short-circuited Mo(110)/Hf0.5Zr0.5O2(001)/Mo(110) capacitor with a polar Pca2_1 film, 8 cation layers thick, ordered alloy, bcc Mo strained to match the film, abrupt interfaces, single domain, polarization relative to cubic fluorite, 1/2 extra F per outermost cation at the top interface, P pointing toward that interface by LDA on r2SCAN+rVV10 geometries (remark: not checked against measurements) => out-of-plane electric field in the film (negative when opposite to the polarization) 1.4 MV/cm
shorted capacitor of monoclinic (P21/c) ZrO2 (001) between Ni(001) electrodes, single-domain abrupt model, 8 cation planes, clamped to the polar phase's lattice, twofold axis a along the polar phase's long axis, fcc Ni strained to the film by LDA on r2SCAN+rVV10 geometries (remark: not checked against measurements) => through-thickness electric field in the film (absolute value) 0.0 MV/cm
short-circuited Ru(0001)/ZrO2(111)/Ru(0001) capacitor with a polar Pca2_1 film, 6 cation planes thick, hcp Ru strained to fit the film, abrupt single-domain model, polarization counted from cubic fluorite, with 1/2 O removed and 1/2 F added for each outermost cation at its top interface, polarized toward the top interface by TASK on r2SCAN+rVV10 geometries (remark: not checked against measurements) => out-of-plane electric field in the film (negative when opposite to the polarization) 1.1 MV/cm
short-circuited Mo(110)/wurtzite Al0.67Sc0.33N(0001)/Mo(110) capacitor, 8 cation planes thick, ordered alloy with zigzag chains of the rarer cation, bcc Mo strained to fit the film, abrupt single-domain model, with Nb in place of the metal of the electrode's first plane at its top interface, polarized toward the top interface by RPBE on r2SCAN+rVV10 geometries (remark: not checked against measurements) => out-of-plane electric field in the film (negative when opposite to the polarization) 1.7 MV/cm